First-principles data

Task: estimate the HSE06 on r²SCAN geometries result for a Zn atom (bonded to 4 O; 3.30 Å from the defect) at an O vacancy (charge 0; the missing O was bonded to 1 In, 1 Ga and 2 Zn; nearest metals Ga at 1.5 Å, Zn at 1.7 Å, In at 2.3 Å, Zn at 2.6 Å and Zn at 3.3 Å) in am-InGaZnO4 (remark: such values missed their lab check; a learned potential made the glass).
Answer: quadrupole coupling C_Q of ⁶⁷Zn 17.8 MHz